Calculated properties

| compound | symmetry | case | theory | remark | Pt impurity formation energy in the W-rich limit, referenced to bulk Pt [eV] | Pt impurity formation energy in the Si-rich limit, referenced to bulk Pt [eV] |
|---|---|---|---|---|---|---|
| WSi2 | I4/mmm | Pt on Si's site, rich limits set by the pure elements or spontaneous vacancies, ignoring other compounds | optB86b-vdW on r2SCAN geometries | not checked against measurements; may not be converged with the cell's size | 1.29 | 1.75 |